Simulation summary

| Compound | Symmetry | Case | Method | Remark | Energy of formation [eV per atom] |
|---|---|---|---|---|---|
| monoclinic C₁₃H₉BrN₂O₂Te | #14 | - | r2SCAN+D3(BJ)-ATM | - | -0.1 |
| CsIF6 | R-3m | - | MS2 | - | -1.9 |
| trigonal CdGeGa₂O₅ | #156 | - | rev-vdW-DF2 | - | -1.4 |
| trigonal Zn₂ScCaGe₂ | #164 | - | DFT-PBEsol | - | -0.5 |
| orthorhombic Zn₂Rh₃Y₃Mg | #38 | - | WC | doubtful: it includes the strain energy of another functional's geometry | -0.7 |
| Ag2Cu7 | P-31m | - | BLYP | doubtful: it includes the strain energy of another functional's geometry | 0.1 |
| trigonal ordered Sn₀.₅Ge₀.₁₂₅Si₀.₃₇₅ | #156 | - | MACE-MPA-0 (machine-learned potential) | - | 0.1 |
| tetragonal Ga₅FeNi₄ | #123 | - | DFT-PBEsol | - | -0.4 |
| cubic ordered Sr₀.₇₅Ca₀.₂₅O | #221 | - | DFT-HSE06 | - | -2.8 |
| tetragonal AlNaTe₂ | #122 | - | PBEsol+D3(BJ) | doubtful: it relaxed to a cell whose proportions differ from the given one's by over 8% | -0.6 |
| tetragonal TiSr₃SiO₇ | #107 | - | DFT-PBEsol | - | -3.1 |
| monoclinic ZnCuKO₂ | #12 | - | DFT-r2SCAN | - | -1.1 |
| rhombohedral Ga₂BaGeO₆ | #148 | ordered R3̄ structure with 33% unlike-atom pairs | DFT-HSE06 | - | -2.1 |
| BaAg2GeSe2Te2 | Fmm2 | - | DFT (LDA) | doubtful: it includes the strain energy of another functional's geometry | -0.5 |
| Na2LiCoH6 | P-3m1 | - | DFT-HSE06 | - | -0.3 |
| La2Ir4GeSi3 | P-4m2 | - | PET-MAD-S 1.6 (machine-learned potential) | - | -1.1 |
| monoclinic Co₃Ag₇ | #12 | - | PET-OMat-S (machine-learned potential) | - | 0.2 |
| tetragonal Al₄Ni₂PtCo | #107 | - | DFT-HSE06 | - | -0.7 |
| trigonal Pd₂Ni₃Co | #156 | - | N12 | doubtful: it includes the strain energy of another functional's geometry | 0.1 |
| trigonal ordered Al₀.₅Ga₀.₅P₀.₇₅As₀.₂₅ | #156 | - | RPA@r2SCAN | - | -0.6 |
| tetragonal ZnFe₂Si | #123 | - | RPA@PBEsol | doubtful: it includes the strain energy of another functional's geometry | -0.1 |
| rhombohedral GaRh₄Ge₃ | #146 | - | SevenNet-l3i5 (machine-learned potential) | - | -0.6 |
| orthorhombic Al₄Ta₃ | #71 | - | MS-PBEl | - | -0.2 |
| Mg5CdS2Se4 | P1 | - | DFT-r2SCAN | - | -1.4 |